Task: estimate the HSE06+D3 result for TiSnPtS6 in R3, No. 146 (+2% biaxial (0001) strain at constant perpendicular cell length).
Answer: calculated band gap 1.40 eV